Calculated properties

We ran r²SCAN on Zn6AgPt3 (P2_1/m, No. 11) and found that its Pt 5d electron count per atom (filled states) is 9.4, its platinum 5d band centre (filled states only, Fermi level at zero) is -3.51 eV, its Ag 4d electron count per atom (filled states) is 9.8, its silver 4d band centre (filled states only, Fermi level at zero) is -5.48 eV, its Zn 3d electron count per atom (filled states) is 10 and its zinc 3d band centre (filled states only, Fermi level at zero) is -7.71 eV.

We ran r2SCAN+rVV10 on Cs2AsTe3 (P2_1/c, No. 14) and found that its Cs 5p electron count per atom (filled states) is 6.0, its normalized first moment of the occupied Cs 5p projected density of states about the VBM is -8.68 eV, its As 4s electron count per atom (filled states) is 1.8, its normalized first moment of the occupied As 4s projected density of states about the VBM is -10.73 eV, its As 4p electron count per atom (filled states) is 3.2 and its normalized first moment of the occupied As 4p projected density of states about the VBM is -3.49 eV.

When Al4PtYGe2 (R-3m, No. 166) is calculated with r²SCAN, the Y 4d electron count per atom (filled states) is 2.0, the yttrium 4d band centre (filled states only, Fermi level at zero) is -2.93 eV, the Pt 5d electron count per atom (filled states) is 9.0, the platinum 5d band centre (filled states only, Fermi level at zero) is -4.84 eV, the Al 3p electron count per atom (filled states) is 2.0 and the aluminum 3p band centre (filled states only, Fermi level at zero) is -4.27 eV.

We ran r2SCAN+rVV10 on Pd2TiTe3 (P21/m) and found that its Te 5p electron count per atom (filled states) is 4.2 and its tellurium 5p band centre (filled states only, Fermi level at zero) is -2.99 eV.

When Lu4N2S3 (C2/m, No. 12) is calculated with r²SCAN, the Lu 5d electron count per atom (filled states) is 1.5, the normalized first moment of the occupied Lu 5d projected density of states about the VBM is -2.46 eV, the Lu 4f electron count per atom (filled states) is 14, the normalized first moment of the occupied Lu 4f projected density of states about the VBM is -3.47 eV, the N 2p electron count per atom (filled states) is 4.1 and the normalized first moment of the occupied N 2p projected density of states about the VBM is -1.59 eV.

When C6H5Cl2N (P2_1/c, No. 14) is calculated with r2SCAN+rVV10, the Cl 3p electron count per atom (filled states) is 5.1 and the normalized first moment of the occupied Cl 3p projected density of states about the VBM is -3.59 eV.

When In3CuMg2 (Cmcm, No. 63) is calculated with r²SCAN, the Cu 3d electron count per atom (filled states) is 9.8, the copper 3d band centre (filled states only, Fermi level at zero) is -3.21 eV, the In 5s electron count per atom (filled states) is 1.4, the indium 5s band centre (filled states only, Fermi level at zero) is -5.52 eV, the In 5p electron count per atom (filled states) is 2.6 and the indium 5p band centre (filled states only, Fermi level at zero) is -3.10 eV.

We ran r²SCAN on Zn6Au3Y2 (P-62m, No. 189) and found that its Y 4d electron count per atom (filled states) is 2.3, its yttrium 4d band centre (filled states only, Fermi level at zero) is -2.58 eV, its Au 5d electron count per atom (filled states) is 9.7, its gold 5d band centre (filled states only, Fermi level at zero) is -5.20 eV, its Zn 3d electron count per atom (filled states) is 10 and its zinc 3d band centre (filled states only, Fermi level at zero) is -7.55 eV.

When NaAcPdO3 (Immm) is calculated with r²SCAN, the Pd 4d electron count per atom (filled states) is 8.6, the normalized first moment of the occupied Pd 4d projected density of states about the VBM is -2.51 eV, the Ac 6d electron count per atom (filled states) is 1.1, the normalized first moment of the occupied Ac 6d projected density of states about the VBM is -3.28 eV, the Ac 5f electron count per atom (filled states) is 0.5 and the normalized first moment of the occupied Ac 5f projected density of states about the VBM is -2.57 eV.

We ran r2SCAN+U on Na2NiPO4F (P2_1/c, No. 14) and found that its F 2p electron count per atom (filled states) is 5.8 and its normalized first moment of the occupied F 2p projected density of states about the VBM is -3.55 eV.

When Sr2NiCu3Sb4 (P-4m2) is calculated with r²SCAN, the Sb 5p electron count per atom (filled states) is 4.1 and the antimony 5p band centre (filled states only, Fermi level at zero) is -3.38 eV.

We ran r²SCAN on Nb3LaO9 (P2_1/m, No. 11) and found that its O 2p electron count per atom (filled states) is 4.8 and its normalized first moment of the occupied O 2p projected density of states about the VBM is -1.98 eV.

When AlNi6Mn (P4/mmm, No. 123) is calculated with r²SCAN, the Mn 3d electron count per atom (filled states) is 5.7, the manganese 3d band centre (filled states only, Fermi level at zero) is -2.61 eV, the Ni 3d electron count per atom (filled states) is 8.8, the nickel 3d band centre (filled states only, Fermi level at zero) is -2.12 eV, the Al 3p electron count per atom (filled states) is 2.5 and the aluminum 3p band centre (filled states only, Fermi level at zero) is -4.31 eV.

When LaPt3B (P4mm) is calculated with r²SCAN, the La 5d electron count per atom (filled states) is 2.0, the lanthanum 5d band centre (filled states only, Fermi level at zero) is -3.95 eV, the La 4f electron count per atom (filled states) is 0.3, the lanthanum 4f band centre (filled states only, Fermi level at zero) is -2.88 eV, the Pt 5d electron count per atom (filled states) is 8.9 and the platinum 5d band centre (filled states only, Fermi level at zero) is -3.85 eV.

We ran r²SCAN on Co4Ca2Ge3P (P4mm, No. 99) and found that its P 3p electron count per atom (filled states) is 3.9 and its phosphorus 3p band centre (filled states only, Fermi level at zero) is -4.61 eV.

When Mg6CrVO8 (P4/mmm) is calculated with r2SCAN+U, the Cr 3d electron count per atom (filled states) is 4.5, the chromium 3d band centre (filled states only, Fermi level at zero) is -3.54 eV, the V 3d electron count per atom (filled states) is 3.6, the vanadium 3d band centre (filled states only, Fermi level at zero) is -3.11 eV, the O 2p electron count per atom (filled states) is 5.4 and the oxygen 2p band centre (filled states only, Fermi level at zero) is -7.08 eV.